| Formula | Symmetry | Case | Method | Remark | Result |
|---|---|---|---|---|---|
| diamond cubic Si | Fd-3m | Ir on Si's site, net spin 1 μB at charge 0 and 0 μB at charge -1 | HISS + one-dimensional multiphonon theory with HSE06 coupling | from an extrapolated curve; such values missed their lab check badly, and real capture can be far faster | electron capture cross-section σn at 300 K via direct multiphonon emission, defect charge q = 0 before capture 2.6e-15 cm² |
| reaction Ir(MeCp)(chd)* → Ir(MeCp)* + chd* on Ir(111) precovered with 5.6 CO per nm² | - | 1.61 nm² cell, chd: 1,3-cyclohexadiene | harmonic transition-state theory on r²SCAN+rVV10//rev-vdW-DF2 | the same calculation in rev-vdW-DF2 missed its lab check on clean surfaces' barriers; any barrier to entering the layer is left out; DFT didn't follow the whole path; may be too fast, as any rise to the separated fragments isn't counted | log10 γ (reaction probability per gas-phase collision with the surface, no blocking by the layer, 300 °C) -0.8 |
| (101)-oriented alpha-cristobalite SiO2 with 4.9 Q3 Si-OH surface sites per nm² | - | loss peak (mostly the Si-O stretch of O bonded to Hf and Si) in the infrared difference spectrum (after less before, reacting groups only, field normal to the surface, 20 cm-1 line width) of the step Hf-O-H* + Hf(NMe2)4 → Hf-O-Hf(NMe2)3* + HNMe2 (earlier: HfCl4 binds at O-H and loses Cl as HCl, then H2O replaces the grafted group's Cl with OH, releasing HCl (three times)), 1.6 nm² cell | r²SCAN+rVV10 | such values missed their lab check in r2SCAN+rVV10; the product may have lower forms | vibrational frequency in the harmonic approximation 1055 cm⁻¹ |
| unsupported (110) nanosheet comprising 6 cationic layers of t-ZrO2 (P42/nmc) | - | indexed on a 3.6 × 3.6 × 5.2 Å cell, with 2 × (O replaced by NH) on each face per 26 Å² cell | HSE06 on r²SCAN+rVV10 geometries | not checked against measurements; the bare film is only metastable; it may have no barrier to the lower form; sensitive to the arrangement of H; only metastable | shift in bulk-based ionization potential from the bare-slab value (averaged over both surfaces) -2.01 eV |
| single S adatom on clean GaN(10-10) | - | - | PBEsol | the same calculation in r2SCAN+rVV10 missed its lab check on barriers; assumes that the spin changes freely along the path | adatom migration barrier for hopping in the most favourable direction 1.717 eV |
| orthorhombic (Pca2_1) Hf0.5Zr0.5O2(001) ferroelectric capacitor with W(110) electrodes at zero bias | - | 8 cation planes thick, ordered alloy, bcc W strained to fit the film, abrupt single-domain model, polarization counted from cubic fluorite, with Mo in place of all the outermost cations and 1 O added for each outermost cation at its top interface, polarized away from the top interface | r²SCAN+rVV10 | not checked against measurements; sensitive to spin | normal component of the electric field within the film (negative if directed against the polarisation) -0.9 MV/cm |
| zircon-type ZrSiO4 | - | Pt_Si defect | HSE06 | - | shortest Pt–O separation, defect charge -1 1.92 angstrom; off-centre displacement of the Pt atom at charge -1 0.00 angstrom; shortest Pt–O separation, defect charge -2 1.97 angstrom; off-centre displacement of the Pt atom at charge -2 0.00 angstrom; shortest Pt–O separation, defect charge -3 1.94 angstrom; off-centre displacement of the Pt atom at charge -3 0.86 angstrom |
| a single Ti adatom on Cu(110) under 1.5% of biaxial compression | - | - | r²SCAN+rVV10 | - | adatom–Cu bond length (shortest) at the most stable site 2.51 angstrom; vertical adatom height in the most favourable adsorption site, referenced to the clean surface's outermost atom 1.30 angstrom; net atomic charge from Bader analysis at the most stable site 1.05 e; abs(μ_spin) on the adatom (Hirshfeld, lowest site) 1.62 μ_B |
| β-Si3N4(0001) with 6.0 surface NH2 and 6.0 surface NH species per square nanometre | - | reaction N-SiHCl2* + NH2 → N-SiHCl(NH2)* + Cl (ligand's substitution by a radical; following N-H* + SiHCl3 → N-SiHCl2* + HCl; the grafted Si is bonded to one NH of the surface), 1.50 nm² cell | transition-state theory on HSE06-D3(BJ)//r²SCAN+rVV10 with a CCSD(T) cluster correction | not checked against measurements; a barrierless path may exist; a higher saddle may lie on the way; a lower path may exist; the products lie above the transition state | decadic logarithm of the rate per available site in 1/s, from the gas phase over the barrier, at 1 Torr and 100 °C -3.3; decadic logarithm of the rate per available site in 1/s, from the gas phase over the barrier, at 1 Torr and 200 °C -2.1; decadic logarithm of the rate per available site in 1/s, from the gas phase over the barrier, at 1 Torr and 300 °C -1.3; decadic logarithm of the rate per available site in 1/s, from the gas phase over the barrier, at 1 Torr and 400 °C -0.7 |
| product complex (PC) for the ligand exchange TaHI4(g) + SiH4(g) → TaH2I3(g) + SiH3I(g) | - | singlet | r²SCAN-D4//ωB97X-D3(BJ) | not checked against measurements | H − H(separated reactants) at 298 K 50.2 kJ/mol |
| third transition state in the aqueous cleavage of the Ge-Ge bond of Ge(OGeH3)3-GeH3 (a cluster model of germanium under its native oxide) by HF | - | 3 further explicit waters, etchant at 1 mol/L, associative path; at this point: 2 H transfers | B3LYP-D4/C-PCM | - | Ge–Ge distance to the leaving group 4.224 angstrom; imaginary frequency magnitude 193 cm⁻¹ |
| Pt(CH3)(a) → Pt(CH2)(a) + H(a) on the Pt(111) facet | - | - | rev-vdW-DF2 | the barrier may be too low, as DFT didn't follow the whole path | C-H separation at the saddle point for the dissociating bond 1.44 angstrom; imaginary frequency of the transition state (magnitude, rigid slab) 757 cm⁻¹; total net Bader charge of the adsorbed species in the TS geometry 0.09 e; zero-point vibrational energy correction to the forward reaction barrier -0.10 eV |